Within DFT (r2SCAN), Ti4Co2Al5 in P2/m is found to have a mean distance from Co to its 9 nearest neighbours of 2.488 Å.